Simulation summary

With PBEsol, we obtain for Al at the Σ7 (0001) twist grain boundary in hcp Ru (one solute atom per 1.33 nm²) (remark: only its sign in r2SCAN was checked against measurements) a Rice-Wang change in the work of separation per solute atom (negative if embrittling) (solute at its most stable site on either fracture surface) of -0.60 eV.

Calculations on the gas-phase abstraction pathway from GeH₄ + H to GeH₃ + H₂ with transition-state theory with Eckart tunneling on CCSD(T)//ωB97X-D3(BJ) (remark: this method's rates of abstraction were about tenfold off measurements; its basis overbinds saddles with such heavy atoms, so the barrier is probably too low) yield a log10 of the rate constant in cm³ molecule⁻¹ s⁻¹ (100 °C, high-pressure limit) of -11.4, a log10 of the rate constant in cm³ molecule⁻¹ s⁻¹ (200 °C, high-pressure limit) of -11.0, a log10 of the rate constant in cm³ molecule⁻¹ s⁻¹ (300 °C, high-pressure limit) of -10.7 and a log10 of the rate constant in cm³ molecule⁻¹ s⁻¹ (400 °C, high-pressure limit) of -10.5.

Calculations on NH₂N* dissociation to NHN* + H* over ε-TaN(101̄1) with N termination with r2SCAN+rVV10//rev-vdW-DF2 (remark: the same calculation in rev-vdW-DF2 missed its lab check) yield an activation barrier from the adsorbed reactant of 0.98 eV.

Calculations on (La, Al) co-substituted perovskite SrTiO₃ (1 La on Sr sites and 1 Al on Ti sites per 4 formula units) (lowest arrangement found, (110) film at -2% biaxial strain, space group Pm, pseudocubic axes a ≤ b, single domain at 0 K and fixed strain) with PBEsol (remark: the same calculation in r2SCAN+rVV10 missed its lab check; for one orientation of the dopants; the cell is polar, so this may be a frozen ferroelectric's response; its symmetry isn't settled; omits the quantum motion that keeps real SrTiO3 non-polar) yield a permittivity between fields of ±1 MV/cm (normal to the film) of 75.3, a polarization induced by 1 MV/cm (normal to the film, in the stiffer sense) of 6.55 μC/cm² and an energy density stored at 1 MV/cm (normal to the film, in the stiffer sense) of 3.12 J/cm³.

With transition-state theory on optB88-vdW//r2SCAN+rVV10, we obtain for the reaction Ru(CO)3(dmbd·H)* + H2 → RuH(CO)3* + dmbd·H2 on methylated amorphous SiO2 (a model of SiOCH), with 2.8 Si-CH3 and 1.4 OH per nm², carrying the product of O-H* + Ru(dmbd)(CO)3 → O-Ru(CO)3(dmbd·H)* (cell footprint 1.45 nm², gas pressure set to 10 Pa) (remark: not checked against measurements; one patch of a glass that a learned potential made; the slab may have a lower form) a Arrhenius activation energy of desorption of the gaseous product (250 °C) of 0.87 eV and a log10 of the rate constant of desorption of the gaseous product in s⁻¹ (250 °C) of 8.9.

With PW6B95-D3(BJ)//ωB97X-D3(BJ), we obtain for the gas-phase oxidative addition Ir(acac)(CO) + NH3 → IrH(acac)(NH2)(CO) (acac: acetylacetonate) (remark: the same calculation in ωB97M-V missed its lab check on transition metals' reaction enthalpies; a species has a lower, rearranged form) a reaction enthalpy at 298 K of -119.9 kJ/mol.

Calculations on Ni migration by the vacancy mechanism in wurtzite ZnO (P63mc) (path: the lowest for long-range travel within one plane, on Zn's site, paired with a vacancy of Zn, charge -2) with PBEsol (remark: a rival form or path lies close; not checked against measurements) yield a migration volume (positive if pressure raises the barrier) of -5.8 Å³.

With binary-encounter-Bethe (BEB) theory on Hartree-Fock orbitals with an ωB97M-V threshold, we obtain for gaseous Co(SiCl3) (name: (trichlorosilyl)cobalt) (remark: not checked against measurements; Hartree-Fock's electronic state may differ from DFT's) a total electron-impact ionization cross section at 10 eV of 0.202 Å², a total electron-impact ionization cross section at 12 eV of 0.676 Å², a total electron-impact ionization cross section at 15 eV of 2.68 Å², a total electron-impact ionization cross section at 20 eV of 6.47 Å², a total electron-impact ionization cross section at 30 eV of 11.2 Å² and a total electron-impact ionization cross section at 50 eV of 15.0 Å².